{"formula": "TiWO5", "sg": "Pmc21", "xc": "DFT (r2SCAN)", "remark": "doubtful", "hole effective mass mh* harmonically averaged over directions [m0]": 3.954}
{"formula": "ordered HfS1.5Se0.5", "sg": "Imm2", "xc": "DFT (r2SCAN)", "hole effective mass mh* harmonically averaged over directions [m0]": 0.418}
{"formula": "ordered Mg0.5Zn0.5S0.5Se0.5", "sg": "P3m1", "xc": "DFT-PBEsol", "hole effective mass mh* harmonically averaged over directions [m0]": 0.395}
{"formula": "InGa5P3As3", "sg": "Cm", "xc": "DFT-PBEsol", "hole effective mass mh* harmonically averaged over directions [m0]": 0.150}